{"formula": "amorphous Ga-Zn oxide (Ga:Zn = 2:1)", "case": "O atom (bonded to 1 Ga and 2 Zn at 1.85 to 1.95 Å), defect-free, quenched sample 7", "xc": "LAK on r2SCAN geometries", "remark": "such values missed their lab check; a learned potential made the glass; the sign means little, as η is near 1", "¹⁷O QCC (C_Q) [MHz]": -4.86}
{"formula": "In-Ga-Zn oxide (amorphous, 3:2:1 metal atomic ratio)", "case": "O atom (bonded to 3 In and 1 Zn at 2.11 to 2.25 Å), undefected host, quenched structure no. 7", "xc": "LAK on r2SCAN geometries", "remark": "such values missed their lab check; a learned potential made the glass", "¹⁷O QCC (C_Q) [MHz]": 2.69}
{"formula": "In-Ga-Zn oxide (amorphous, 1:3:6 metal atomic ratio)", "case": "O atom (bonded to 1 In, 1 Ga and 1 Zn; 2.39 Å from the defect) at interstitial H (charge +1; as a hydroxyl; nearest metals Zn at 2.2 Å, Zn at 2.4 Å, Ga at 2.4 Å, In at 2.7 Å and Zn at 2.8 Å)", "xc": "HSE06 on r2SCAN geometries", "remark": "such values missed their lab check; a learned potential made the glass", "¹⁷O QCC (C_Q) [MHz]": 5.00}
{"formula": "amorphous In-Ga-Zn oxide (In:Ga:Zn = 3:1:1)", "case": "O atom (bonded to 3 In; 2.82 Å from the defect) at interstitial H (charge -1; as H on metal; nearest metals In at 1.8 Å, In at 1.9 Å, In at 3.1 Å, In at 3.3 Å and Ga at 3.4 Å)", "xc": "LAK on r2SCAN geometries", "remark": "such values missed their lab check; a learned potential made the glass; usually not the lowest form at this charge", "¹⁷O QCC (C_Q) [MHz]": 4.49}
{"formula": "amorphous In-Ga-Zn oxide (In:Ga:Zn = 5:1:6)", "case": "O atom (bonded to 1 In, 1 Ga and 1 Zn; 3.25 Å from the defect) at two interstitial H from a split H2 (charge 0; as one H on metal and a hydroxyl; the metals nearest to either H are Zn at 1.7 Å, Zn at 1.8 Å, In at 2.7 Å, Zn at 2.7 Å and Zn at 2.7 Å)", "xc": "r²SCAN", "remark": "such values missed their lab check; a learned potential made the glass", "¹⁷O QCC (C_Q) [MHz]": 4.95, "quadrupolar asymmetry": 0.59}
{"formula": "amorphous ternary oxide containing indium and zinc in a mole ratio of 1 to 5", "case": "O atom (bonded to 5 Zn; to 4 Zn without the defect; 3.93 Å from the defect) at interstitial H (charge +1; as a hydroxyl; nearest metals Zn at 2.2 Å, Zn at 2.3 Å, Zn at 2.4 Å, Zn at 2.5 Å and Zn at 2.6 Å)", "xc": "r²SCAN", "remark": "such values missed their lab check; a learned potential made the glass", "¹⁷O QCC (C_Q) [MHz]": 3.25, "quadrupolar asymmetry": 0.35}
{"formula": "amorphous In-Ga-Zn oxide (In:Ga:Zn = 1:2:1)", "case": "O atom (bonded to 2 In, 1 Ga and 1 Zn; to 2 In and 1 Ga without the defect; 3.25 Å from the defect) at interstitial H (charge +1; as a hydroxyl; nearest metals Ga at 2.5 Å, Zn at 2.5 Å, Zn at 2.6 Å, In at 2.8 Å and Ga at 3.0 Å)", "xc": "HSE06 on r2SCAN geometries", "remark": "such values missed their lab check; a learned potential made the glass", "¹⁷O QCC (C_Q) [MHz]": 2.59}
{"formula": "a-InGaZnO4 obtained at a quenching rate of 3 K ps⁻¹", "case": "O atom (bonded to 2 In, 1 Ga and 1 Zn; 3.40 Å from the defect) at interstitial H (charge +1; as a hydroxyl; nearest metals Zn at 2.3 Å, Zn at 2.4 Å, Zn at 2.5 Å, Ga at 2.6 Å and In at 2.9 Å)", "xc": "r²SCAN", "remark": "such values missed their lab check; a learned potential made the glass; includes a lasting rearrangement of the glass", "¹⁷O QCC (C_Q) [MHz]": 1.81, "quadrupolar asymmetry": 0.87}
{"formula": "amorphous ternary oxide containing indium and zinc in a mole ratio of 1 to 2", "case": "O atom (bonded to 4 Zn; 3.82 Å from the defect) at interstitial H (charge -1; as a hydroxyl; nearest metals Zn at 2.2 Å, Zn at 2.5 Å, Zn at 2.6 Å, In at 2.8 Å and In at 2.9 Å)", "xc": "r²SCAN", "remark": "such values missed their lab check; a learned potential made the glass; it may ionize in a larger cell; metals trap two of the electrons, and in HSE06 such forms are almost never as stable as charge +1", "¹⁷O QCC (C_Q) [MHz]": 1.76, "quadrupolar asymmetry": 0.87}
{"formula": "In-Ga-Zn oxide (amorphous, 3:1:2 metal atomic ratio)", "case": "O atom (bonded to 3 In and 1 Zn; 2.70 Å from the defect) at an O vacancy with one H 2.3 Å away (charge -1; as H on metal; the missing O was bonded to 3 In and 1 Ga; the metals nearest to the vacant site are Ga at 1.8 Å, In at 2.1 Å, In at 2.3 Å, In at 2.7 Å and Zn at 3.0 Å)", "xc": "r²SCAN", "remark": "such values missed their lab check; a learned potential made the glass; the structure isn't a minimum in HSE06; it may ionize in a larger cell; metals trap two of the electrons, and in HSE06 such forms are almost never as stable as charge +1", "¹⁷O QCC (C_Q) [MHz]": 1.83, "quadrupolar asymmetry": 0.53}
{"formula": "amorphous ternary oxide containing gallium and zinc in a mole ratio of 5 to 1", "case": "O atom (bonded to 2 Ga and 1 Zn; 3.61 Å from the defect) at interstitial H (charge -1; as a hydroxyl; nearest metals Ga at 2.4 Å, Ga at 2.5 Å, Ga at 2.9 Å, Ga at 3.0 Å and Ga at 3.2 Å)", "xc": "r²SCAN", "remark": "such values missed their lab check; a learned potential made the glass; metals trap two of the electrons; includes a lasting rearrangement of the glass", "¹⁷O QCC (C_Q) [MHz]": 4.58, "quadrupolar asymmetry": 0.71}
{"formula": "amorphous ternary oxide containing indium and gallium in a mole ratio of 3 to 1", "case": "O atom (bonded to 3 In and 1 Ga; 3.44 Å from the defect) at an O vacancy (charge +2; the missing O was bonded to 3 In and 1 Ga; nearest metals In at 1.9 Å, In at 2.2 Å, Ga at 2.4 Å, In at 2.6 Å and In at 3.3 Å)", "xc": "HSE06 on r2SCAN geometries", "remark": "such values missed their lab check; a learned potential made the glass", "¹⁷O QCC (C_Q) [MHz]": 2.69}
{"formula": "amorphous In-Ga-Zn oxide (In:Ga:Zn = 1:3:2)", "case": "O atom (bonded to 1 In and 2 Ga; to 1 In, 2 Ga and 1 Zn without the defect; 3.78 Å from the defect) at an O vacancy with one H 3.9 Å away (charge -1; as H on metal; the missing O was bonded to 2 Ga and 1 Zn; the metals nearest to the vacant site are Zn at 1.2 Å, Ga at 1.8 Å, Ga at 2.2 Å, Zn at 3.1 Å and Zn at 3.6 Å)", "xc": "r²SCAN", "remark": "such values missed their lab check; a learned potential made the glass; metals trap two of the electrons, and in HSE06 such forms are almost never as stable as charge +1; includes a lasting rearrangement of the glass", "¹⁷O QCC (C_Q) [MHz]": 3.94, "quadrupolar asymmetry": 0.86}
{"formula": "amorphous ternary oxide containing gallium and zinc in a mole ratio of 1 to 2", "case": "O atom (bonded to 2 Ga and 2 Zn at 1.89 to 2.27 Å), undefected host, quenched structure no. 3", "xc": "r2SCAN with semicore states", "remark": "such values missed their lab check; a learned potential made the glass", "¹⁷O QCC (C_Q) [MHz]": -2.69}
{"formula": "amorphous In-Ga oxide (In:Ga = 1:2)", "case": "O atom (bonded to 3 In and 1 Ga; 3.91 Å from the defect) at an O vacancy (charge +2; the missing O was bonded to 3 In and 1 Ga; nearest metals Ga at 2.3 Å, In at 2.3 Å, In at 2.4 Å, In at 2.7 Å and Ga at 2.9 Å)", "xc": "r²SCAN", "remark": "such values missed their lab check; a learned potential made the glass", "¹⁷O QCC (C_Q) [MHz]": -3.11, "quadrupolar asymmetry": 0.82}
{"formula": "amorphous ternary oxide containing indium and zinc in a mole ratio of 1 to 3", "case": "O atom (bonded to 5 Zn; to 4 Zn without the defect; 2.71 Å from the defect) at an O vacancy (charge +2; the missing O was bonded to 4 Zn; nearest metals Zn at 1.5 Å, Zn at 1.9 Å, Zn at 2.8 Å, Zn at 2.9 Å and Zn at 3.0 Å)", "xc": "r²SCAN", "remark": "such values missed their lab check; a learned potential made the glass; includes a lasting rearrangement of the glass", "¹⁷O QCC (C_Q) [MHz]": -3.05, "quadrupolar asymmetry": 0.68}